First-principles data

formula; space group; case; theory; result
orthorhombic La2NiAuGe4; Amm2, orthorhombic; -; DFT-PBEsol; density of states within about 0.2 eV of the Fermi energy 0.363 states/eV per atom
monoclinic CuNb2Se6; C2/m, monoclinic; -; r2SCAN+rVV10; density of states within about 0.2 eV of the Fermi energy 0.380 states/eV per atom
tetragonal Ag2Ir5; I4/mmm, tetragonal; keeping the Ag2Cu5 lattice; DFT-r2SCAN; density of states within about 0.2 eV of the Fermi energy 0.720 states/eV per atom
rhombohedral AgCu; R-3m, rhombohedral; under uniaxial strain of -1.5% in the [0001] direction; DFT-r2SCAN; "density of states within about 0.2 eV of the Fermi energy 0.273 states/eV per atom; Fermi-surface average of v_F 12.80 10⁵ m/s; E(ε) − E(0) 1.744 meV per atom; longitudinal stress in uniaxial tension (+) or compression (−) -2.452 GPa"
Cu2NiSn; P4/nmm; -; DFT-r2SCAN; "density of states within about 0.2 eV of the Fermi energy 0.430 states/eV per atom; G_H 41.63 GPa; aggregate Young's modulus Y (VRH) 114.0 GPa; elastic modulus C11 199.4 GPa; elastic modulus C12 96.30 GPa; elastic modulus C13 137.8 GPa"
orthorhombic TiRuPtCu; Pmmm, orthorhombic; P = 6 GPa; DFT-r2SCAN; "density of states within about 0.2 eV of the Fermi energy 0.858 states/eV per atom; Fermi-surface average of v_F 2.783 10⁵ m/s"
rhombohedral ZnInF6; R-3, rhombohedral; [0001] axis strained by +2.4%, remaining dimensions unchanged; DFT (LDA); density of states within about 0.2 eV of the Fermi energy 1.368 states/eV per atom
hexagonal Zr2S; P63/mmc, hexagonal; P = 7.5 GPa; GFN1-xTB (tight binding); density of states within about 0.2 eV of the Fermi energy 3.174 states/eV per atom
CrFeSe2F2; Pm; -; rev-vdW-DF2; "density of states within about 0.2 eV of the Fermi energy 0.743 states/eV per atom; spin polarisation of the electronic states near the Fermi level -49.03 %; highest spin magnetic moment among all atomic sites 2.899 Bohr magnetons"
orthorhombic Y4SiGeSe2; Cmmm, orthorhombic; -; SCAN; density of states within about 0.2 eV of the Fermi energy 0.174 states/eV per atom
HfNi2Si2; I4/mmm; -; DFT-HSE06; density of states within about 0.2 eV of the Fermi energy 0.320 states/eV per atom
tetragonal ZrHfCu; I4mm, tetragonal; -; MS2; "density of states within about 0.2 eV of the Fermi energy 0.545 states/eV per atom; Fermi-surface average of v_F 3.828 10⁵ m/s"